Calculated properties

compound; theory; remark; excess energy of Br on a substitutional site over the most favorable Br configuration there [eV]; energy difference between the substitutional Br–vacancy pair on Rh sites and the most stable state of Br there [eV]; energy of the Br interstitial/interstitialcy relative to the lowest-energy Br configuration there [eV]
Br diffusion along the Σ11 (113)[1-10] symmetric tilt grain boundary in fcc Rh; r²SCAN; this method missed its lab check; 0.00; 0.39; 2.72